Calculated properties

At the DFT (r2SCAN) level, a neutral Br vacancy in BaCa2Br6 (P-31m) (27-atom cell, from the pure elements) shows a formation energy of 4.49 eV. According to BEEF-vdW, Au5Ag6Zn (Immm) (remark: doubtful: it includes the strain energy of another functional's geometry) has a formation energy of -0.04 eV/atom. At the MACE-MPA-0 (machine-learned potential) level, IrRhCo2Al4 (P4/mmm) shows a shear modulus (Hill average) of 109.1 GPa, a Young's modulus (Hill average) of 278.3 GPa, an elastic constant C11 of 321.1 GPa, an elastic constant C12 of 148.8 GPa, an elastic constant C13 of 152.4 GPa and an elastic constant C33 of 313.4 GPa. At the PET-OMAD-S (machine-learned potential) level, TiMoSi (Pnma) shows a shear modulus (Hill average) of 106.0 GPa, a Young's modulus (Hill average) of 266.0 GPa, a Poisson's ratio (Hill average) of 0.254, a longitudinal speed of sound in a polycrystal of 7.094 km/s, a transverse speed of sound in a polycrystal of 4.072 km/s and an elastic Debye temperature of 547.5 K. At the DFT (r2SCAN) level, V substituting for Ti in Ti3Nb2Ge3 (P63/mcm) (1 in 12) shows a density of states within about 0.4 eV of the Fermi level of 0.645 states/eV per atom, a spin polarisation near the Fermi level of 6.24 % and a largest spin moment on one atom of 1.711 μB. At the DFT (r2SCAN) level, a thin film exposing the (11-20) face of Pt2ZnGe2 (with a thickness of about 9 Å, orientation given in the ordered crystal's own axes) shows a density of states within about 0.2 eV of the Fermi level of 0.272 states/eV per atom. According to HSEsol, a (010)-oriented surface of Cs4IrO4 (C2/m) (t_film = 13.3 Å) has an electron affinity of 2.01 eV. At the PET-OMAD-S (machine-learned potential) level, Y2Cu4AlGa3 (Amm2) shows a formation energy of -0.44 eV/atom.